Calculated properties

substrate-free HfO2 film 6 cation layers thick, cut parallel to the (001) plane of the monoclinic P21/c crystal, (2×1) slab cell, clean, 2 Lu-for-Hf substitution and 1 V_O per 53 Å² surface unit cell, dopants in the surface cation plane; one-shot HSE06 on r2SCAN+rVV10 orbitals and geometries (remark: the same calculation in r2SCAN+rVV10 missed its lab check); Lu dopant segregation energy referenced to the mid-film position, negative for favorable segregation: -0.745 eV per Lu
free-standing (100) slab of polar orthorhombic (Pca21) Hf0.5Zr0.5O2 with 6 cation layers, polar c axis, alternate Hf and Zr layers, 1 × 2 in-plane cell, bare surfaces, 2 Lu-for-Hf substitution and 1 O vacancy per 51 Å² cell, dopants in the outermost cation plane at the face that had the lower vacuum level before doping; r2SCAN on r2SCAN+rVV10 geometries (remark: the same calculation in r2SCAN+rVV10 missed its lab check; the doped film is only metastable; includes a rearrangement of a face with the dopants in the middle); Lu dopant segregation energy referenced to the mid-film position, negative for favorable segregation: -0.281 eV per Lu